AgAuGa2Te4 (I-42m)
functional: r²SCAN+rVV10
enthalpy of formation: -0.2 eV/atom

BiO<sub>2</sub>F (P4/mmm)
functional: r2SCAN meta-GGA
enthalpy of formation: -1.0 eV/atom

NaCuAl<sub>2</sub>Te<sub>4</sub> (C2/m)
functional: r²SCAN+rVV10
enthalpy of formation: -0.5 eV/atom

MgZn<sub>2</sub>As<sub>2</sub> (Ibca)
functional: r2SCAN meta-GGA
enthalpy of formation: -0.4 eV/atom

Sc<sub>4</sub>ZrC<sub>2</sub>N<sub>3</sub> (R-3m)
functional: r2SCAN meta-GGA
enthalpy of formation: -1.6 eV/atom

LiAuGe<sub>2</sub>Cl<sub>6</sub> (R-3)
functional: r2SCAN meta-GGA
enthalpy of formation: -1.1 eV/atom

CdGa<sub>18</sub>P<sub>18</sub>S (P1)
functional: r²SCANh
enthalpy of formation: -0.5 eV/atom

BeGaB<sub>3</sub>O<sub>7</sub> (P6<sub>3</sub>mc)
functional: r2SCAN meta-GGA
enthalpy of formation: -2.5 eV/atom

MnGe<sub>3</sub>O<sub>8</sub> (Cmmm)
functional: HSE06 hybrid DFT
enthalpy of formation: -1.7 eV/atom

LuBiS<sub>3</sub> (Pnma)
functional: r2SCAN meta-GGA
enthalpy of formation: -1.4 eV/atom

Pt<sub>2</sub>HgCd (I4/mmm)
functional: r2SCAN meta-GGA
enthalpy of formation: -0.2 eV/atom

LaAsO (P21/m)
functional: r2SCAN meta-GGA
enthalpy of formation: -2.5 eV/atom

monoclinic Bi<sub>2</sub>O<sub>3</sub>
functional: r²SCANh
enthalpy of formation: -1.2 eV/atom
measured: formation enthalpy = -578.2 kJ/mol (298 K)

alpha-PbO2 (Pbcn)
functional: HSE06 hybrid DFT
enthalpy of formation: -0.7 eV/atom
measured: formation enthalpy = -0.9183 eV/atom (α, 298 K)

MgAs<sub>2</sub> (I4<sub>1</sub>22)
functional: r²SCAN+rVV10
enthalpy of formation: -0.4 eV/atom

InK2RbAs2 (Cmce)
functional: r²SCAN+rVV10
enthalpy of formation: -0.6 eV/atom

Tb<sub>4</sub>Ti<sub>3</sub>O<sub>12</sub> (R-3)
functional: r2SCAN meta-GGA
enthalpy of formation: -3.7 eV/atom

V<sub>13</sub>O<sub>16</sub> (I-43m)
functional: r2SCAN meta-GGA
enthalpy of formation: -2.5 eV/atom

AlAuLi2As2 (Pna21)
functional: HSE06 hybrid DFT
enthalpy of formation: -0.6 eV/atom

AcMg<sub>2</sub>Bi<sub>2</sub> (P-3m1)
functional: r²SCAN+rVV10
enthalpy of formation: -0.6 eV/atom

CoNi (Pmma)
functional: r2SCAN meta-GGA
enthalpy of formation: 0.0 eV/atom

Rb2Pd3PtSe6 (P-3m1)
functional: r²SCAN+rVV10
enthalpy of formation: -0.7 eV/atom

SrLaRhTiO<sub>6</sub> (P2<sub>1</sub>)
functional: revTPSS
enthalpy of formation: -2.7 eV/atom

Ga<sub>2</sub>OSe<sub>2</sub> (Cmc2<sub>1</sub>)
functional: r²SCAN+rVV10
enthalpy of formation: -1.0 eV/atom

Ca<sub>4</sub>MgAl<sub>10</sub>C<sub>10</sub> (P3m1)
functional: r2SCAN meta-GGA
enthalpy of formation: -0.3 eV/atom

TaVN3 (Pnma)
functional: r2SCAN meta-GGA
enthalpy of formation: -1.1 eV/atom

Fe4Co3Ni (Im-3m)
functional: r2SCAN meta-GGA
enthalpy of formation: -0.2 eV/atom

BF<sub>3</sub> (R-3c)
functional: HSE06+D3
enthalpy of formation: -2.9 eV/atom

CaCu<sub>4</sub>P<sub>2</sub> (Cmmm)
functional: r2SCAN meta-GGA
enthalpy of formation: -0.5 eV/atom

Li<sub>2</sub>PdH<sub>4</sub> (Cmce)
functional: r2SCAN meta-GGA
enthalpy of formation: -0.3 eV/atom

Ra<sub>2</sub>ThPt<sub>2</sub>Au<sub>4</sub> (P-3m1)
functional: r2SCAN meta-GGA
enthalpy of formation: -0.8 eV/atom

MgTaN<sub>2</sub> (P6<sub>3</sub>/mmc), without spin polarization
functional: r2SCAN meta-GGA
enthalpy of formation: -1.3 eV/atom